Compound	Symmetry	Functional	Result
orthorhombic YBO3	Ama2, No. 40	r²SCAN	VB1–VB2 splitting 0.18 eV
Rb2Bi(IO3)5	Aem2	r²SCAN	energy above the ground-state hull 0.0 meV atom⁻¹; crystal binding energy relative to isolated atoms 3.02 eV per atom; crystallographic density Dx 5.17 g/cm^3; E_form (SOC) -0.697 eV per atom
orthorhombic Ba2Sb2O7	Imma, No. 74	r²SCAN	m*_DOS (electrons) 0.35 m0; effective density of states in the conduction band at room temperature 5.1e+18 cm⁻³; energy difference between the first and second conduction bands 2.68 eV; hole effective mass mh* 1.9 m0; hole DOS mass mdh 3.2 m0; valence-band effective DOS at room temperature 1.4e+20 cm⁻³
monoclinic CoB2S4O16	P21/c, No. 14	r²SCAN+U	electric field gradient (EFG) Vzz at cobalt nuclei 8.30 ×10²¹ V/m²; ηQ(Co) 0.60; Co quadrupolar coupling constant CQ (absolute value) 84.3 MHz; highest NQR transition frequency for Co 17.4 MHz; electric field gradient (EFG) Vzz at boron nuclei 0.48 ×10²¹ V/m²; ηQ(B) 0.57
orthorhombic SnAu5Sc6	Immm, No. 71	r²SCAN	unscreened free-carrier plasma energy ħω_p 3.93 eV; minimum principal-axis bare plasma energy ħω_p,min 3.36 eV; energy of the lowest plasmon mode 12.09 eV; solar absorptance at zero transmittance 47 %; light transmittance τv of a 10 nm layer 43 %; bandwidth of hyperbolic dispersion 0.00 eV
KAgSeF6	P312	r²SCAN	cell volume per atom 17.8 Å³ per atom
orthorhombic HgNa2GeO4	Pmn21, No. 31	r²SCAN	5d orbital population per Hg atom (occupied states) 9.9; occupied Hg 5d band center relative to the valence band maximum -4.60 eV; 4s orbital population per Ge atom (occupied states) 0.5; occupied Ge 4s band center relative to the valence band maximum -6.22 eV; 4p orbital population per Ge atom (occupied states) 1.0; occupied Ge 4p band center relative to the valence band maximum -3.15 eV
cubic SnPdRhSc	F-43m, No. 216	r²SCAN	ε′(633 nm) 0.60; ε2 at 633 nm 10
monoclinic Pu2CeNaS4	P2/m, No. 10	r²SCAN	spontaneous magnetization 0.073 T; spin polarisation at the Fermi level 18 %
hexagonal Al3PtPd2Zr3	P-62m, No. 189	r²SCAN	formation energy -0.90 eV per atom
rhombohedral InSmBa3S6	R-3c, No. 167	r²SCAN+rVV10	bulk modulus B 54 GPa
cubic Nb3Sb2Te5	I-43m, No. 217	r²SCAN	Sb quadrupolar coupling constant CQ (absolute value) 470 MHz; highest NQR transition frequency for Sb 141 MHz
C6H20CuN10	P-1	r²SCAN+rVV10	N–H nearest-neighbor distance 1.02 Å; C–H nearest-neighbor distance 1.09 Å; nearest-neighbour N–N distance 1.17 Å; Cu–N nearest-neighbor distance 2.04 Å
monoclinic C12H12F6N2O4Si	P21/c, No. 14	r²SCAN+rVV10	energy above the ground-state hull 172 meV atom⁻¹; crystal binding energy relative to isolated atoms 5.02 eV per atom; crystallographic density Dx 1.91 g/cm^3
monoclinic V2UK3Se6	C2/m, No. 12	r²SCAN+rVV10	occupied V 3d band center relative to the valence band maximum -1.13 eV; 4p orbital population per Se atom (occupied states) 4.8; occupied Se 4p band center relative to the valence band maximum -2.84 eV
monoclinic RbN2H6Se	C2/c, No. 15	r²SCAN+rVV10	4p orbital population per Rb atom (occupied states) 6.0; normalized first moment of the occupied Rb 4p projected density of states about EF -11.68 eV; 2p orbital population per N atom (occupied states) 4.3; normalized first moment of the occupied N 2p projected density of states about EF -7.18 eV; 1s orbital population per H atom (occupied states) 0.5; normalized first moment of the occupied H 1s projected density of states about EF -8.96 eV
rhombohedral Sn3PO4F3	R3, No. 146	r²SCAN	energy above the ground-state hull 0.0 meV atom⁻¹; crystal binding energy relative to isolated atoms 4.64 eV per atom; crystallographic density Dx 4.41 g/cm^3; E_form (SOC) -2.161 eV per atom
Nb4SnC2P	P-6m2	r²SCAN	interband contribution to ε2 at 3 eV 14; interband contribution to ε2 at 5 eV 13
monoclinic RhY4Cl5	C2/m, No. 12	r²SCAN+rVV10	4d orbital population per Y atom (occupied states) 1.8; normalized first moment of the occupied Y 4d projected density of states about EF -3.02 eV; 4d orbital population per Rh atom (occupied states) 8.2; normalized first moment of the occupied Rh 4d projected density of states about EF -3.15 eV; 3p orbital population per Cl atom (occupied states) 5.4; normalized first moment of the occupied Cl 3p projected density of states about EF -6.40 eV
orthorhombic InTi3C	Cmcm, No. 63	r²SCAN	electric field gradient (EFG) Vzz at indium nuclei 17.6 ×10²¹ V/m²; ηQ(In) 0.45; In quadrupolar coupling constant CQ (absolute value) 329 MHz; highest NQR transition frequency for In 53.9 MHz; electric field gradient (EFG) Vzz at carbon nuclei 0.56 ×10²¹ V/m²; ηQ(C) 0.26
Ba6Au3Ge	P21/m	r²SCAN	net spin moment with SOC 0.30 μB per formula unit
tetragonal Ag4ZrY	P4/mmm, No. 123	r²SCAN	total magnetic moment per atom 0.00 Bohr magnetons per atom
MnNbMoO6	P42nm	HSE06	max. abs. magnetic moment per Mn atom (within atomic spheres) 4.09 Bohr magnetons; max. abs. magnetic moment per Mo atom (within atomic spheres) 0.55 Bohr magnetons
Ba2Au6InGa	C2/m	r²SCAN	Fermi-level density of states g(EF) in the presence of SOC 0.34 per eV per atom
orthorhombic Mo3Cr2O12	-	r²SCAN+U	energy above the ground-state hull 0.0 meV atom⁻¹; crystallographic density Dx 3.55 g/cm^3
orthorhombic WTa14Zr	Cmmm, No. 65	r²SCAN	bandwidth of hyperbolic dispersion 0.00 eV; mean ε2 over 800–2500 nm (interband only, no Drude term) 18
hexagonal PbCuHo	P63mc, No. 186	r²SCAN	5d orbital population per Ho atom (occupied states) 2.2; normalized first moment of the occupied Ho 5d projected density of states about EF -2.63 eV; 3d orbital population per Cu atom (occupied states) 9.7; normalized first moment of the occupied Cu 3d projected density of states about EF -3.48 eV; 6s orbital population per Pb atom (occupied states) 1.5; normalized first moment of the occupied Pb 6s projected density of states about EF -9.54 eV
CsAgPdF6	P312	r²SCAN shifted to the HSE06 gap	photon energy hν at the 1 per micron onset of direct absorption 3.01 eV; calculated onset energy in excess of the band gap Eg 0.03 eV; photon energy hν at the 10 per micron onset of direct absorption 3.04 eV; absorption coefficient at 589 nm from direct transitions 0.00 per μm; ideal solar cell efficiency for a 0.5 μm thick absorber with direct absorption only 2.8 %
triclinic C15H7F3N2OS	P-1, No. 2	r²SCAN+rVV10	energy above the ground-state hull 370 meV atom⁻¹; crystal binding energy relative to isolated atoms 5.36 eV per atom; crystallographic density Dx 1.61 g/cm^3
hexagonal In3Y10As3	P-62m, No. 189	r²SCAN	ρλ along the worst axis 82.1 ×10⁻¹⁶ Ω m²; current spin polarisation P 53 %
monoclinic TlNa2K3F6	C2/m, No. 12	r²SCAN shifted to the HSE06 gap	RI at 589 nm (38° from the c axis) 1.54; 589 nm refractive index along an indicatrix axis inclined at 25° to a 1.56; refractive index n along [010] at λ = 589 nm 1.58
hexagonal RhBaO3	P63/mmc, No. 194	r²SCAN	spontaneous magnetization 0.081 T; spin polarisation at the Fermi level -56 %